{"formula": "C₁₁H₁₆BNO₄", "sg": "P2₁", "xc": "r2SCAN + SOC", "valence-band spin splitting [meV]": 0.00, "energy separation of the spin-split conduction bands [meV]": 0.00}
{"formula": "CsSiTe₃", "sg": "Cc", "xc": "r2SCAN+rVV10", "conduction-band density-of-states effective mass [m₀]": 1.1, "N_C (300 K) [cm⁻³]": 3e+19, "energy distance from the lowest conduction band to the next [eV]": 0.00, "effective mass (holes) [m₀]": 1.5, "hole DOS mass m_dh [m₀]": 1.5, "effective density of states in the valence band at 300 K [cm⁻³]": 4.8e+19}
{"formula": "LiAg₅Cl₈", "sg": "I4̄", "xc": "r2SCAN meta-GGA", "L* (CIELAB colour)": 28, "a* value": -2, "CIE b*": 2, "C* (CIELAB color)": 3}
{"formula": "Ca3FeAlSi3O12", "sg": "Ia-3", "xc": "r2SCAN+U", "conduction-band density-of-states effective mass [m₀]": 32, "N_C (300 K) [cm⁻³]": 4.5e+21, "energy separation to the next conduction band of the same spin [eV]": 0.00, "effective mass (holes) [m₀]": 20, "hole DOS mass m_dh [m₀]": 15, "effective density of states in the valence band at 300 K [cm⁻³]": 1.5e+21}
{"formula": "SrMnGe2O6", "sg": "C2/c", "xc": "HSE06 hybrid DFT", "calculated smallest valence-to-conduction band separation at the same k-point [eV]": 2.96}
{"formula": "SrPt₆P₂", "sg": "Pa3̄", "xc": "r2SCAN meta-GGA", "density of states at the Fermi level [per eV per atom]": 0.36}
{"formula": "B₃S₃Br₃", "sg": "P2₁/c", "xc": "r2SCAN + SOC", "valence-band spin splitting [meV]": 0.00, "coefficient α of the SOC-induced valence-band spin splitting [eV Å]": 0.00, "energy separation of the spin-split conduction bands [meV]": 0.00, "k-linear conduction-band spin-splitting coefficient [eV Å]": 0.00}
{"formula": "C₂H₈Cl₂CuN₄", "sg": "C2/c", "xc": "r2SCAN+rVV10 shifted to the HSE06 gap", "refractive index n (λ → ∞)": 1.76, "electronic contribution to the dielectric constant": 3.08, "589 nm refractive index": 1.82, "long-wavelength birefringence": 0.277, "589 nm birefringence": 0.341, "reciprocal dispersive power": 12}